Q: What does PBE give for HfNiSi (hafnium nickel silicide) (F-43m, #216)?
A: The cell length a is 5.784 angstrom, the density ρ is 9.107 g/cm³, the average distance from each atom to its closest neighbor is 2.504 angstrom and the mean bond length at the Si site for 4-fold coordination is 2.504 angstrom.

Q: What does PBEsol give for a (100) slab of InGaAlSb3 (indium gallium aluminum antimonide) (Imm2, #44) (4.4-Å-thick slab)?
A: The average distance from each atom to its closest neighbor is 2.652 angstrom, the slab thickness d between the centres of the outermost atoms is 2.918 angstrom and the closest atom–atom distance is 2.609 angstrom.

Q: What does B3LYP give for a neutral S vacancy (next to 3 Sn) in TiSn3S8 (R-3m) (24-atom cell)?
A: The calculated largest eigenvalue gap in the neighborhood of the Fermi level is 1.281 eV and the calculated ε(lowest unoccupied) − ε(highest occupied) is 1.281 eV.

Task: estimate the PBEsol result for a (110) slab of Cd2As2O7 (cadmium pyroarsenate) (slab thickness of about 11 Å).
Answer: calculated lowest direct bandgap 2.189 eV

Task: estimate the r2SCAN result for a (10-10) film of MoP (about 14 Å thick, with C for the outermost P).
Answer: mean density of states in a window of roughly ±0.2 eV centred on EF 0.534 states/eV per atom

Task: estimate the r2SCAN result for ordered Sc0.25In0.25Al0.5N (Pm, #6) (remark: doubtful: it includes the strain energy of another functional's geometry).
Answer: enthalpy of formation -1.2 eV atom⁻¹

Task: estimate the PBEsol result for InGaAlN3 (Cm).
Answer: volume per atom 12 Å³ per atom

Q: What does PBEsol give for a neutral Ti vacancy in HfTiO4 (P21) (24-atom cell)?
A: The average outward relaxation of the first-neighbor shell around the defect is 0.187 angstrom and the maximum change in position of a host atom is 0.339 angstrom.